Computed values

## BuNH2 adsorbed on bare Cu(111), molecularly adsorbed at 1.14 per nm²
rev-vdW-DF2 results
shortest adsorbate–surface N–Cu distance: 2.12 angstrom